Simulation summary

Compound; System; Functional; Remark; Result
gas-phase electron-impact dissociative ionization IrFCl2 + e⁻ → Cl⁺ + IrFCl + 2e⁻; -; r2SCAN-D4//ωB97X-D3(BJ); not checked against measurements; thermochemical threshold energy at 0 K 15.79 eV
the gas-phase dissociative electron attachment e⁻ + VO(OMe) → VO⁻ + OCH3; -; PBE0-D3(BJ)//ωB97X-D3(BJ); not checked against measurements; thermochemical threshold energy at 0 K 2.79 eV
amorphous multicomponent oxide with In, Ga and Zn cations in a mole ratio of 1:2:1; "O atom (bonded to 1 In and 2 Ga; 3.16 Å from the defect) at interstitial H (charge +1; as a hydroxyl; nearest metals Zn at 2.3 Å, Ga at 2.5 Å, In at 2.7 Å, Zn at 2.8 Å and Ga at 3.0 Å)"; LAK on r2SCAN geometries; "such values missed their lab check; a learned potential made the glass; includes a lasting rearrangement of the glass"; quadrupole coupling C_Q of ¹⁷O 5.81 MHz
α-SiO2(0001) (quartz) bearing 9.7 geminal Si-OH groups per nm²; ordered monolayer of the aminosilane C16H34F3NSi (O-H* + R-SiMe2(NMe2) → O-SiMe2R* + HNMe2, R = 12,12,12-trifluorododecyl); rev-vdW-DF2; "not checked against measurements; a small difference, which magnifies errors"; "reaction energy per added molecule (on going from 1.95 to 2.44 per nm², negative if favourable) -1.2 eV; reaction energy per added molecule (on going from 2.44 to 3.25 per nm², negative if favourable) -0.1 eV"
slab model of the tetragonal HfO2 (110) surface (P42/nmc, free-standing, 7 cation layers); indices defined for lattice constants 3.6, 3.6, 5.2 Å, nothing adsorbed, not allowed to lower its symmetry; PBEsol on r2SCAN+rVV10 geometries; "not checked against measurements; keeps its phase only while its symmetry is held"; "surface energy (mean of both faces) 1.86 J/m²; energy relative to the bulk monoclinic (P21/c) phase 566.8 meV per cation; magnitude of the difference between its faces' vacuum levels 0.00 eV"
H⁻ production by DEA to gas-phase Ir(O)H with IrO as the neutral fragment; -; PBE0-D3(BJ)//ωB97X-D3(BJ); "not checked against measurements; a ground state's spin is unsure"; thermochemical threshold energy at 0 K 2.42 eV
an isolated pair of neutral As and Bi atoms; lowest electronic state found; scalar-relativistic r2SCAN; -; "highest occupied orbital energy (1.4 Å apart) -4.54 eV; highest occupied orbital energy (1.5 Å apart) -4.89 eV; highest occupied orbital energy (1.6 Å apart) -5.21 eV; highest occupied orbital energy (1.8 Å apart) -5.76 eV; highest occupied orbital energy (2 Å apart) -6.15 eV; highest occupied orbital energy (2.2 Å apart) -6.39 eV"
rutile-type TiO2 with 1 substitutional Ba on the Ti sublattice and 1 vacancy on the O sublattice per 16-formula-unit cell; space group P1, lowest-energy configuration sampled, fully relaxed at zero pressure, a ≤ b in the parent rutile frame; LDA; "not checked against measurements; the rutile cell is partly reconstructed; the rutile cell can't hold a distortion that may lower it; the cell is polar, so this may be a frozen ferroelectric's response; undoped rutile TiO2 comes out much too soft; includes local shifts around the defects"; ionic polarization from formal charges 40.0 μC/cm²